First-principles data

With PET-MAD-S 1.6 (machine-learned potential), we obtain for SrHfRu4Si4 (C2/m) (+1.6% biaxial strain in the (010) plane) an energy relative to the unstrained cell of 6.033 meV/atom and a mean in-plane stress, positive in tension of 3.543 GPa.

With PET-OMAD-S (machine-learned potential), we obtain for PtNi3Al4 (R3) (-1% uniaxial strain along [0001]) an energy relative to the unstrained cell of 0.743 meV/atom and a uniaxial stress, positive in tension of -1.858 GPa.

With MACE-MPA-0 (machine-learned potential), we obtain for CdSnO3 (C2/m) (-1.2% biaxial strain in the (001) plane) an energy relative to the unstrained cell of 1.774 meV/atom and a mean in-plane stress, positive in tension of -1.576 GPa.

Calculations on MnPt3O8 (manganese platinum oxide) (No. 12) (-1.5% biaxial strain in the (001) plane) with MACE-MPA-0 (machine-learned potential) yield an energy relative to the unstrained cell of 3.417 meV/atom and a mean in-plane stress, positive in tension of -3.338 GPa.

With PET-MAD-S 1.6 (machine-learned potential), we obtain for Ba2PtAuAs2 (barium platinum gold arsenide) (No. 187) (+0.75% biaxial strain in the (11-20) plane) an energy relative to the unstrained cell of 0.910 meV/atom and a mean in-plane stress, positive in tension of 0.710 GPa.

Calculations on WPt intermetallic (No. 123) (-4.5% uniaxial strain along [110]) with EAM (force field) yield an energy relative to the unstrained cell of -2.683 meV/atom and a uniaxial stress, positive in tension of 1.641 GPa.

Calculations on HfZrNbN3 (P-3m1) (-1.5% biaxial strain in the (0001) plane) with PET-OMat-S (machine-learned potential) yield an energy relative to the unstrained cell of 5.550 meV/atom and a mean in-plane stress, positive in tension of -5.109 GPa.

Calculations on FeCo2NiB4 (iron cobalt nickel boride) (No. 6) (+1% uniaxial strain along [010]) with PET-OMat-S (machine-learned potential) yield an energy relative to the unstrained cell of 0.579 meV/atom and a uniaxial stress, positive in tension of 2.334 GPa.

With rigid-ion Morse (force field), we obtain for ordered Ge0.5Si0.5O2 (No. 65) (+3% biaxial strain in the (001) plane, other dimensions held) an energy relative to the unstrained cell of 27.05 meV/atom and a mean in-plane stress, positive in tension of 14.54 GPa.

Calculations on InGaZnO4 (R3m) (+1.5% biaxial strain in the (0001) plane) with GGA-PBE yield an energy relative to the unstrained cell of 4.012 meV/atom and a mean in-plane stress, positive in tension of 3.439 GPa.

Calculations on ordered Sc0.8Al0.2N (No. 71) (+3% biaxial strain in the (001) plane) with WC yield an energy relative to the unstrained cell of 28.53 meV/atom and a mean in-plane stress, positive in tension of 13.55 GPa.

With GGA-PBEsol, we obtain for Hf2ZrNbO8 (hafnium zirconium niobium oxide) (No. 25) (+1.2% uniaxial strain along [001]) an energy relative to the unstrained cell of 1.230 meV/atom and a uniaxial stress, positive in tension of 3.445 GPa.

With PET-OMat-S (machine-learned potential), we obtain for wurtzite InSb (No. 186) (+2.25% shear strain between [0001] and [11-20]) an energy relative to the unstrained cell of 0.870 meV/atom and a shear stress of 0.345 GPa.

Calculations on In3SbP2 (I-4m2) (-1.5% biaxial strain in the (110) plane, other dimensions held) with LDA+SOC yield an energy relative to the unstrained cell of 5.293 meV/atom and a mean in-plane stress, positive in tension of -2.124 GPa.

Calculations on Ba2TiSnO6 (barium titanium tin oxide) (No. 123) (-3% biaxial strain in the (110) plane) with LDA (remark: doubtful) yield an energy relative to the unstrained cell of 30.14 meV/atom.

With GGA-PBE, we obtain for GaAlO3 (gallium aluminum oxide) (No. 8) (+1.5% biaxial strain in the (001) plane) (remark: doubtful: it includes the strain energy of another functional's geometry) an energy relative to the unstrained cell of -2.221 meV/atom.